## orthorhombic Cu2O3H3Cl (space group Pnma)
r2SCAN results
average electron effective mass: 5.40 m0

## tetragonal CoNiTeO6 (space group P4_2nm)
HSE06 results
calculated Eg (direct): 0.94 eV
calculated electronic band gap Eg with SOC included: 0.75 eV